We ran DFT-r2SCAN on N_O in amorphous In-Ga-Zn-O (In:Ga:Zn = 1:1:2) (O site, defect-free cell: d(O–In) = 2.04, 2.17 Å, d(O–Zn) = 2.07, 2.10 Å) (remark: a learned potential made the glass; not checked against measurements, and a related check on crystals missed; a single hole may be bound too weakly; one site in one model) and found that its U_eff is -0.12 eV. We ran B3LYP-D4/C-PCM with no outer waters on [TiO(C4H6O6)(H2O)4]2+ in water (distorted octahedral, singlet, ligand bound by 1 carboxyl O, protonated at alcohol O ×2 and carboxyl O ×2; ligand, in any protonation state: L-tartrate) and found that its bond length r(Ti–O) to the ligand's carboxyl group is 2.424 Å, its titanium–oxo bond distance is 1.611 Å, its distance from Ti to the nearest coordinated water oxygen is 2.045 Å and its longest Ti–OH2 bond length is 2.090 Å. When the elementary step HCOOH* → HCO* + OH* on Mo(110) at an F precoverage of 10.7 nm⁻² (lateral cell area: 1.12 nm²) is calculated with RPBE//rev-vdW-DF2 (remark: not checked against measurements; the layer rearranges into a higher form than its reference, and a lower one may exist; the layer has a lower arrangement that the search missed), the ΔrE for separately adsorbed species is -1.40 eV. We ran DFT-r2SCAN on F_O in amorphous In-Ga-Zn-O (In:Ga:Zn = 10:1:1) (charge -1, as a fluoride ion, with two electrons trapped near it, with F bonded to In at 2.14 Å, In at 2.21 Å) (remark: a learned potential made the glass; the ion has left its site, so it's more like an interstitial near a neutral vacancy; in a larger cell the conduction band may take its electrons) and found that its maximum harmonic wavenumber ν̃_max of the defect atoms, host held fixed is 412 cm⁻¹ and its Bader charge q_Bader of that F is -0.81 e. We ran HSE06 on r2SCAN geometries on an O atom (bonded to 1 In, 1 Ga and 1 Zn at 1.83 to 2.13 Å) in InGaZnO4 (amorphous, low density, 5.53 g/cm³) (no defects, quench #2) (remark: such values missed their lab check; a learned potential made the glass) and found that its ¹⁷O QCC (C_Q) is 5.01 MHz. We ran RPBE on rescaled r2SCAN geometries on a freestanding (11-20) thin film (t = 0.49 nm) of MoP (molybdenum monophosphide) (P-6m2) (3-layer slab) (remark: this method missed its lab check on elements' work functions) and found that its WF is 4.61 eV. We ran transition-state theory on optB88-vdW//r2SCAN+rVV10 on the reaction AlMe3 → C3H8Al* + H* (by C-H scission; AlMe3 = trimethylaluminium) at a full inhibitor layer of acetic acid (bound by AcOH → C2H3O2* + ½ H2; 7.6 per nm²), less one molecule per cell, on clean ruthenium (0001) surface (lateral cell area 1.57 nm², under 10 Pa of gas) (remark: not checked against measurements; an unconfirmed saddle; the inhibitors move aside, over an unknown barrier; with estimated vibrations) and found that its Arrhenius activation energy for reaction from the adsorbed state (250 °C) is 0.61 eV, its base-10 logarithm of the unimolecular rate constant from the adsorbed state in s⁻¹ at 250 °C is 7.3, its log10 of the reverse rate constant in s⁻¹ at 250 °C is 6.2 and its log10 γ (γ = reaction probability per collision) at 250 °C is -3.7. When an O atom (neighbours Ga at 1.85 Å (which has 4 O), Zn at 1.96 Å (3 O), Zn at 2.09 Å (5 O), Zn at 2.13 Å (4 O); 3.35 Å from the defect) at an O vacancy (charge +1; the missing O was bonded to 4 Zn; nearest metals Zn at 1.8 Å, Zn at 1.9 Å, Zn at 2.0 Å, Zn at 2.4 Å and Zn at 3.1 Å) in amorphous gallium zinc oxide with an atomic Ga:Zn ratio of 1:5 is calculated with HSE06 on r2SCAN geometries (remark: a learned potential made the glass; this form is never the stable one in HSE06), the s contribution to the local spin moment in the PAW sphere is 0.005 electrons and the l = 1 projected spin population in the atom's PAW augmentation sphere is 0.043 electrons. When the band of the rock of CH3 bonded to N (mixed with the rock of CH3 bonded to C; rock of CH2 bonded to C and N; the higher in wavenumber of 2 such; 3 modes per cell) at the reacting site after the step O-H* + Hf(NEtMe)4 → O-Hf(NEtMe)3* + HNEtMe on (101) surface of α-cristobalite SiO2 with 4.9 Q³ silanols/nm² (A_cell = 1.6 nm²) is calculated with rev-vdW-DF2 (remark: not checked against measurements; the product may have lower forms), the infrared intensity I⊥ (per cell, field perpendicular to the surface plane) is 9.5 km/mol. When H interstitial in amorphous In-Zn-O (In:Zn = 1:2) (q = -1, hydroxyl site: O coordinated by Zn (1.97 Å), Zn (2.19 Å), next O 1.9 Å away from H) is calculated with DFT-r2SCAN (remark: a learned potential made the glass; this method's wavenumbers just missed their lab check), the harmonic vibrational frequency of the O-H stretch is 3495 cm⁻¹, the O-H bond length is 0.976 Å and the net Bader charge of H is 0.57 e. We ran DD-PBE0 on HSE06 geometries on substitutional Li on the Ga site in α-gallium mononitride (charge +1, spin 3/2, about Cs symmetry, nucleus: Ga with 4 N at 1.93 to 1.95 Å, 1.95 Å from the atom with the most spin, mean of 2 alike) (remark: a lower, rearranged state exists; the ground state is unsure; the isotropic part lacks core polarization) and found that its Fermi contact term for ⁶⁹Ga is -37.8 MHz and its Ga-69 dipolar hyperfine constant A_dip (A∥ = A_iso + 2A_dip) is 1.20 MHz. When the Al vacancy in wurtzite aluminium nitride (P63mc) (charge -2, spin 1/2, about Cs symmetry, nucleus: Al with 4 N at 1.80 to 1.93 Å, 4.98 Å from the atom with the most spin, mean of 2 alike) is calculated with DFT-HSE06 (remark: the isotropic part lacks core polarization), the isotropic ²⁷Al HFCC is -1.03 MHz and the axial hyperfine coupling constant b of ²⁷Al with A∥ = a + 2b is 0.38 MHz.